Computed values

Compound & Space group & Case & Theory & Calculated VBM–CBM gap [eV] \\
\hline
Pt2Si & Fm-3m & - & SCAN+rVV10 & 0.00 \\
Y$_2$O$_2$Te & #139 & uniaxially strained by -0.8% along [100] & HSE06 & 1.59 \\
GeSi$_7$ & #115 & uniaxially strained by -4.5% along [001], zero transverse strain & HSE06 & 0.53 \\
MgScCo$_3$Ni & #160 & - & r²SCAN+rVV10 & 0.00 \\